First-principles data

type-A CoSi₂(111)/Si(111) interface with Sb substituted for Si, 1.95×10¹⁴ atoms/cm² by HSE06 (remark: an idealized interface; the same calculation in r2SCAN failed its lab check) -> n-type SBH 0.19 eV, valence-band Schottky barrier 0.97 eV
AlGaN₂(0001̄) contacted by NiP₃ by r2SCAN with HSE06 band edges (remark: this method failed its lab check) -> E_c − E_F at the interface 1.70 eV, E_F − E_v at the interface 2.48 eV
LaOs2 on 4H-SiC(000-1) by r2SCAN with HSE06 band edges (remark: this method failed its lab check) -> E_c − E_F at the interface 1.33 eV, E_F − E_v at the interface 1.80 eV
MAX-phase Ti₂AlN(0001)/trigonal GaAsO₄(011̄2) interface by r2SCAN+rVV10 with HSE06 band edges (remark: this method failed a lab check: a barrier's change between two metals on one substrate) -> E_c − E_F at the interface 0.77 eV, E_F − E_v at the interface 4.54 eV
c-BN(001) contacted by Nb₆C₅ by r2SCAN with HSE06 band edges (remark: this method failed its lab check) -> E_c − E_F at the interface 3.07 eV, E_F − E_v at the interface 2.71 eV
GaSb(110) contacted by Ir by r2SCAN with HSE06 band edges (remark: this method failed a lab check: a barrier's change between two contacts on one III–V crystal; this method failed a lab check: a barrier's change between two nitrides or other such compounds on Si or Ge) -> E_c − E_F at the interface 0.27 eV, E_F − E_v at the interface 0.26 eV
AlGaAs₂(001) contacted by HfN by r2SCAN with HSE06 band edges (remark: this method failed a lab check: a barrier's change between two contacts on one III–V crystal; this method failed a lab check: a barrier's change between two nitrides or other such compounds on Si or Ge) -> E_c − E_F at the interface 1.10 eV, E_F − E_v at the interface 0.64 eV
interface between a-Ta₂O₅ and GaSb by r2SCAN with hybrid band edges (remark: a learned potential made the glass; this method failed its lab check) -> ΔE_c (Ta₂O₅ minus GaSb) 1.364 eV, ΔE_v (barrier for holes from GaSb into Ta₂O₅) 3.799 eV
marcasite-type CuSe₂(010)/hexagonal Nd₂O₃(0001) interface by r2SCAN+rVV10 with HSE06 band edges (remark: this method failed a lab check: a barrier's change between two metals on one substrate; 4f levels left out) -> E_c − E_F at the interface 3.66 eV, E_F − E_v at the interface 1.62 eV
MgAg on AlN(0001) by r2SCAN with HSE06 band edges (remark: this method failed its lab check) -> E_c − E_F at the interface 2.43 eV, E_F − E_v at the interface 3.17 eV
interface between a-Nb₀.₉Ga₀.₁O₂.₄ and 1L WS₂ by r2SCAN with hybrid band edges (remark: a learned potential made the glass; this method failed its lab check) -> ΔE_c (Nb₀.₉Ga₀.₁O₂.₄ minus WS₂) -0.02 eV, ΔE_v (barrier for holes from WS₂ into Nb₀.₉Ga₀.₁O₂.₄) 3.338 eV
CsCl-type ThTe(110)/wurtzite-derived Zn₂PN₃(100) interface by r2SCAN+rVV10 with HSE06 band edges (remark: this method failed a lab check: a barrier's change between two metals on one substrate) -> E_c − E_F at the interface 1.60 eV, E_F − E_v at the interface 2.61 eV